Calculated properties

Within PBEsol on HSE06 geometries, interstitial H (charge +1; 2.1 Å into the 4H-SiC from the interface; nearest its centre are H at 0.0 Å, C at 1.1 Å and Si at 1.7 Å) in a stack of SiO2 on (1-100) 4H-SiC (remark: atoms' shifts narrowly missed their lab check; one small model of the interface) is found to have an initial-state C 1s binding-energy shift caused by the defect (one atom 3.2 Å from the defect's centre) of 0.48 eV, an initial-state Si 2p binding-energy shift caused by the defect (one atom 3.3 Å from the defect's centre) of 0.58 eV and an initial-state Si 2p binding-energy shift caused by the defect (one atom 3.4 Å from the defect's centre) of 0.55 eV.
The band of the O-H stretch of hydrogen-bonded OH bonded to Si (one mode per cell) at the reacting site before the step O-HfCl3* + N2H4 → O-HfCl2(NHNH2)* + HCl (earlier: HfCl4 binds at O-H and loses Cl as HCl) on α-cristobalite SiO2(101) with 4.9 single silanols per nm² (1.6 nm² cell) was studied in r2SCAN+rVV10, where its mean length of the stretching bonds equals 0.969 Å, its Cartesian force constant between the bond's two atoms (along the bond) equals 45.3 eV/Å² and its hydrogen-bond length from H to Cl equals 2.26 Å.
Within rev-vdW-DF2, SiH3N(CH3)2* scission to SiH2N(CH3)2* + H* over Ni-terminated δ-phase Ni2Si (100) (lattice axes b < a < c) carrying 3.8 preadsorbed N(CH3)2 per nm² (periodic surface cell of 1.05 square nanometres) (remark: the surface itself rearranges; the layer rearranges into a higher form than its reference, and a lower one may exist) is found to have a Si-H distance in the transition state (breaking bond) of 2.05 Å, a magnitude of the transition state's imaginary frequency (rigid slab) of 427 cm-1, a net Bader charge on the adsorbate in the transition state of -0.04 e and a zero-point correction to the forward barrier of -0.06 eV.
Within r2SCAN meta-GGA, an O atom (bonded to 4 In; 2.93 Å from the defect) at an O vacancy holding two H (charge 0; as two H on metals; the missing O was bonded to 3 In; nearest metals In at 2.0 Å, In at 2.3 Å, In at 2.5 Å, Zn at 2.9 Å and In at 3.4 Å) in a-InZnO (In:Zn = 5:1) (remark: such values missed their lab check; a learned potential made the glass; the sign means little, as η is near 1) is found to have a quadrupole coupling C_Q of ¹⁷O of 1.55 MHz and a field-gradient asymmetry η of 0.94.
The band of the bend of OH bonded to two Hf (the highest in wavenumber of 4 such; one mode per cell) at the reacting site before the step O-H* + O-MoO2Cl* → (O)2MoO2* + HCl (earlier: MoO2Cl2 binds at O-H and loses Cl as HCl) on (-111) facet of monoclinic HfO2 hydroxylated to 2.3 terminal and 2.3 bridging OH sites per nm² (slab model with a cell area of 1.3 nm²) was studied in rev-vdW-DF2 (remark: such values missed their lab check in r2SCAN+rVV10; other bonds also changed, which the equation doesn't show), where its harmonic wavenumber equals 1036 cm-1.
atomic N adsorbed on hydroxylated α-Al2O3(1-102), with 4.1 terminal OH and 4.1 bridging OH per nm² (areal density of adsorbates: 0.82 nm⁻²) was studied in rev-vdW-DF2//r2SCAN+rVV10 (remark: not checked against measurements; at best metastable, as a reacted form is lower in r2SCAN+rVV10; a bond of the surface opens), where its adsorption energy (negative if bound) equals -1.44 eV and its adsorption energy (against half a free N2 molecule) equals 3.71 eV.
Within r2SCAN+rVV10, the band of the rock of CH3 bonded to C (mixed with the rock of CH3 bonded to N; one mode per cell) at the reacting site after the step N-Hf(NH2)(NEtMe)2* + NH3 → N-Hf(NH2)2(NEtMe)* + HNEtMe (earlier: Hf(NEtMe)4 binds at N-H and loses NEtMe as HNEtMe, then NH3 replaces the grafted group's NEtMe with NH2, releasing HNEtMe) on β-Si3N4(0001) with NH2 and NH coverages of 6.0 and 6.0 nm⁻² (slab model with a cell area of 1.5 nm²) (remark: not checked against measurements; the product may have lower forms) is found to have an infrared intensity (per cell, field normal to the surface) of 0.1 km/mol.
Within harmonic transition-state theory on rev-vdW-DF2, the reaction Ru(Cp)* → Ru(cyclo[CCHCHCHCH])* + H* on Ru(0001) (remark: this method missed its lab check on barriers; an adsorbate's ring lies on the surface, and has nearly left its metal) is found to have a log10 of the backward rate constant in s⁻¹ (300 °C, per site at unit coverages) of 3.1.
Within transition-state theory on r2SCAN+rVV10, the reaction Si-N + CH3OH → Si-OCH3 + H-N of one molecule with one Si-N bond in Si2N2O (amorphous) (attack on Si bonded to 4 N, cleaving one typical 1.72 Å bond to N that links 3 Si, at 118° and 128° to that bond) (remark: not checked against measurements; a learned potential made the glass; other bonds change too; may be several orders of magnitude too high; the attacked bond doesn't fully break; no tunnelling or back reaction) is found to have a log10 of the rate constant in s⁻¹ (once the molecule is beside the bond, 25 °C) of 3.9 and a log10 of the rate per bond in s⁻¹ (in equilibrium with the gas at 1 bar, 25 °C) of -54.4.
the reaction RhF6* → RhF5* + F* on Rh(111) precovered with 7.9 CO per nm² (1.01 nm² cell) was studied in RPBE//rev-vdW-DF2, where its activation barrier from the adsorbed reactant equals 0.78 eV.
a supported Bi2 cluster on the bare (10-10) facet of ZnO in the wurtzite (B4) structure (most stable structure located, not reacted with the substrate) was studied in GGA-PBEsol (remark: the same calculation in r2SCAN+rVV10 missed its lab check), where its binding energy per atom against isolated adatoms (positive if bound) equals 0.84 eV, its energy to detach one atom as an isolated adatom equals 1.68 eV and its binding energy per atom against free atoms (positive if bound) equals 2.49 eV.
Within PBE0-D3(BJ)//ωB97X-D3(BJ), the insertion ScBr3(g) + SiHCl(g) → Sc(SiHBrCl)Br2(g) (remark: the same calculation in ωB97M-V missed its lab check on transition metals' reaction enthalpies; a species has a lower isomer; the bond is only partly broken in the product) is found to have a reaction enthalpy at 298 K of -150.2 kJ/mol.
Within r2SCAN meta-GGA, Al on Zr's site next to Ge on Zr's site in monoclinic ZrO2 (P21/c) (charge -1) (remark: such values missed their lab check) is found to have an initial-state O 1s binding-energy shift from the perfect crystal (one atom 1.2 Å from the defect's centre) of -0.77 eV, an initial-state O 1s binding-energy shift from the perfect crystal (one atom 2.0 Å from the defect's centre) of -0.45 eV, an initial-state O 1s binding-energy shift from the perfect crystal (one atom 2.1 Å from the defect's centre) of 0.15 eV, an initial-state O 1s binding-energy shift from the perfect crystal (one atom 2.3 Å from the defect's centre) of 0.09 eV, an initial-state O 1s binding-energy shift from the perfect crystal (one atom 2.7 Å from the defect's centre) of 0.08 eV and an initial-state O 1s binding-energy shift from the perfect crystal (one atom 2.8 Å from the defect's centre) of 0.10 eV.
Within rev-vdW-DF2//r2SCAN+rVV10, the reaction Al* + 3 F* + CH4(g) → Al vacancy + AlF2(CH3)(g) + HF(g) at a top Al atom (originally bonded to 6 F) on alpha-AlF3 (01-12), 6-fold coordinated site (in-plane supercell area: 1.92 nm2) (remark: r2SCAN+rVV10 missed its lab check on which materials etch) is found to have an overall reaction energy per atom removed of 6.48 eV.
K_In in ordered In0.25Al0.75As (P-43m, no. 215) (chemically ordered alloy) was studied in HSE06 hybrid DFT, where its zero phonon line (electron capture at charge -1) equals 0.99 eV, its relaxation energy (electron capture at charge -1) equals 0.18 eV, its mean phonon energy (electron capture at charge -1) equals 36 meV, its lower bound on the Huang Rhys factor (electron capture at charge -1) equals 5.0, its classical barrier to nonradiative capture (electron capture at charge -1) equals 0.92 eV and its emission peak if radiative (electron capture at charge -1) equals 0.81 eV.
Within r2SCAN+rVV10, MoF6 adsorbed on Si0.5Ge0.5(100), with OH on each dimer's Si and H on its Ge, on alternate sides of the row (coverage 0.82 per nm², intact) (remark: not checked against measurements; the gap nearly closes, so it's sensitive to the cell and method; one random arrangement of the alloy; at best metastable, as a reacted form is lower in r2SCAN+rVV10) is found to have an adsorption energy (negative if bound) of -0.96 eV.
Within r2SCAN meta-GGA, the (As_Si + Cl_C) complex in 4H-SiC (on the hexagonal C and hexagonal Si sites, net moment 0 μB at charge 0 and 1 μB at charge -1) (remark: depends on the cell's size; one charge would lose its carrier to a band) is found to have a mass-weighted displacement ΔQ between the charge states (0/-1) of 1.40 amu^½ Å and a largest displacement of an atom between the charge states (0/-1) of 0.24 Å.
Co_C in diamond (C) (q = -2, S = 3/2, without phonon–carrier scattering, n_def = 1×10²⁰ cm⁻³) was studied in PBEsol (partly with r2SCAN force constants) + T-matrix and Boltzmann transport (remark: the same calculation in r2SCAN missed its lab check on dopants that give free carriers; leaves out scattering by the defect's spin or reorientation; from a small supercell, whose images affect the defect strongly), where its lattice thermal conductivity at 300 K (with only the defect's mass change) equals 665 W/(m K) and its lattice thermal conductivity at 300 K (with only the defect's force-constant change) equals 911 W/(m K).
A surface Ni atom (bonded to 4 Si, and to 2 C of the adsorbate; 0.1 Å above the adsorbate-free surface's top heavy atom) beside intact adsorbed Ru(EtCp)2 on clean NiSi(010) slab (Miller indices referred to the Pnma cell with b shortest) (adsorbed at an areal density of 0.44/nm²) was studied in RPBE ΔSCF on r2SCAN+rVV10 geometries (remark: its lab check passed, but had no case like this; the thin slab distorts; the surface is metastable, as it has a lower form; partly dissociated, with a bond stretched by over 18%), where its core-level Ni 2p3/2 binding-energy shift (relative to the substrate's own line) equals -0.73 eV.
Within r2SCAN meta-GGA, the (As_Ge + Si_Ge) complex in rutile GeO2 (charge -1, C2v symmetry, atom: the defect's Si, with 6 O as neighbours) is found to have a single-atom (Einstein) wavenumber (stiffest axis, with all other atoms held) of 595 cm-1, a single-atom (Einstein) wavenumber (middle axis, with all other atoms held) of 524 cm-1 and a single-atom (Einstein) wavenumber (softest axis, with all other atoms held) of 364 cm-1.
Within r2SCAN with semicore states, an O atom (bonded to 1 Ga and 2 Zn at 1.87 to 2.03 Å) in a-GaZnO (Ga:Zn = 1:2) (quenched sample no. 4, free of defects) (remark: such values missed their lab check; a learned potential made the glass) is found to have a quadrupole coupling C_Q of ¹⁷O of 4.81 MHz.
Mg-substituted Pbca HfO2 (antipolar orthorhombic), Mg/(all cations) = 6.25%, compensating O vacancy site fraction = 3.12% (in-plane cell vectors of the polar phase's (111) plane scaled by -2% biaxial strain, own orientation of lowest energy, one special quasi-random Hf30Mg2O62 cell) was studied in r2SCAN+rVV10 (remark: not checked against measurements), where its shortest edge of the pseudocubic cell equals 4.974 Å, its middle edge of the pseudocubic cell equals 5.040 Å and its longest edge of the pseudocubic cell equals 5.156 Å.
Within PBEsol + transition-state theory with r2SCAN vibrations, the tungsten adatom on the silicon/tungsten-terminated (103) face of WSi2 (C11b) (non-reconstructed surface) (remark: the same calculation in r2SCAN missed its lab check on pure metals' adatoms; its lowest form is W on Si's site plus Si adatom; this ideal face wouldn't be stable in equilibrium; may not be converged with the cell's size) is found to have a log10 of the surface mass-transport diffusivity δD in cm³/s at 100 °C (along [010], stoichiometric crystal) of -40.7, a log10 of the surface mass-transport diffusivity δD in cm³/s at 300 °C (along [010], stoichiometric crystal) of -29.7 and a log10 of the surface mass-transport diffusivity δD in cm³/s at 400 °C (along [010], stoichiometric crystal) of -26.7.
a shorted metal-ferroelectric-metal structure of Pca2_1 ZrO2(001) with Mo(110) as top and bottom electrodes (8 cation planes thick, bcc Mo strained to fit the film, abrupt single-domain model, polarization counted from cubic fluorite, with 1 O added for each outermost cation at its top interface, polarized toward the top interface) was studied in PBEsol with a finer k-mesh on r2SCAN+rVV10 geometries (remark: the same calculation in HSE06 missed its lab check), where its electron barrier (interface that the polarization points away from) equals 1.17 eV, its electron barrier (interface that the polarization points toward) equals 1.19 eV, its hole barrier (interface that the polarization points away from) equals 2.67 eV and its hole barrier (interface that the polarization points toward) equals 2.65 eV.
Within r2SCAN meta-GGA, interfacial Li at coincident Cu(111)/Ru(0001) (A = 0.72 nm² per solute, coincidence lattice of 13:12 surface meshes, azimuthal rotation 16.1°, Ru strained by -2.7% and -2.7%) (remark: not checked against measurements; an idealized interface, with no sites tried inside the Ru; the conductor would break within itself first) is found to have a free-surface segregation energy from a substitutional site in bulk Cu (negative if bound) (solute on the Cu fracture surface) of -0.80 eV.
Within HSE06 hybrid DFT, the (Mg_B + N_B) complex in h-BN (at the measured lattice, charge +2, spin 1/2, about C1 symmetry, nucleus: B with 3 N at 1.43 to 1.44 Å, 1.43 Å from the atom with the most spin) (remark: in a test radical the isotropic part was over 25% off the all-electron value) is found to have a principal ¹¹B hyperfine value (smallest in size) of -11.6 MHz, a principal ¹¹B hyperfine value (middle in size) of -21.8 MHz, a principal ¹¹B hyperfine value (largest in size) of -25.2 MHz and a core-polarization part of the isotropic ¹¹B hyperfine coupling of 1.34 MHz.
An In atom (neighbours O at 2.11, 2.13, 2.14, 2.14 and 2.18 Å; nearest metal Zn at 3.14 Å; 4.79 Å from the defect) at an O vacancy holding one H (charge 0; as H on metal; the missing O was bonded to 2 In and 1 Zn; nearest metals In at 2.1 Å, In at 2.2 Å, Zn at 2.8 Å, In at 3.5 Å and Zn at 3.7 Å) in a-InZnO (In:Zn = 2:1) was studied in HSE06 on r2SCAN geometries (remark: a learned potential made the glass; it may ionize in a larger cell; this form is never the stable one in HSE06), where its net s spin on the atom (in its PAW sphere) equals 0.003 electrons, its net p spin on the atom (in its PAW sphere) equals 0.000 electrons and its net d spin on the atom (in its PAW sphere) equals 0.001 electrons.
Within r2SCAN + T-matrix, Nb on Si's site in diamond cubic Si (Fd-3m) (charge +1, Nb relaxed off the site) (remark: not checked against measurements) is found to have a lowest resonant phonon-scattering frequency (sharp or broad, from the scattering phase shifts) of 3.1 THz.
The band of the bend of CH bonded to two C and Pt (mixed with the bend of CH bonded to two C and Ir; the 4th highest in wavenumber of 4 such; one mode per cell) at the reacting site after the step Pt(MeCp)Me3 → Pt(MeCp)Me2* + Me* on bare Ir(111) (1.0 nm² cell) was studied in rev-vdW-DF2 (remark: not checked against measurements; other bonds also changed, which the equation doesn't show; the product may have lower forms), where its infrared intensity (per cell, field normal to the surface) equals 1.8 km/mol.
Within r2SCAN+rVV10, Hf_Mg in ordered Mg0.75Cd0.25Te (P-43m, no. 215) (chemically ordered alloy) is found to have a distance from the Hf atom to its nearest neighbour, Te (charge +2) of 2.76 Å, a displacement of the Hf atom from the lattice site (charge +2) of 0.01 Å, a distance from the Hf atom to its nearest neighbour, Te (charge +1) of 2.80 Å, a displacement of the Hf atom from the lattice site (charge +1) of 0.01 Å, a distance from the Hf atom to its nearest neighbour, Te (charge -1) of 2.82 Å and a displacement of the Hf atom from the lattice site (charge -1) of 0.41 Å.
the precursor complex in the gas-phase ligand metathesis of ScCl3 with SiF4 giving ScCl2F and SiClF3 (singlet state) was studied in ωB97X-D3(BJ), where its Sc-Cl distance (bond that the reaction breaks) equals 2.29 Å, its Sc-Cl Mayer bond order (bond that the reaction breaks) equals 1.01, its Si-F distance (bond that the reaction breaks) equals 1.62 Å, its Si-F Mayer bond order (bond that the reaction breaks) equals 0.94, its Sc-F distance (bond that the reaction forms) equals 2.21 Å and its Sc-F Mayer bond order (bond that the reaction forms) equals 0.17.
C_O near the a-SiO2/a-InGaZnO4 interface (model 2) (3.4 Å into the a-InGaZnO4 from interface 2) was studied in TASK (remark: one site in one model; one charge is only metastable; the glass itself may hold the carrier; the defect moves or rebonds away from this site; includes a wider rearrangement of the stack; an unsure charge correction; its depth differs with its charge; the same calculation in HSE06 missed its lab check), where its transition level above valence band of amorphous InGaZnO4 (+6/+5) equals 2.51 eV.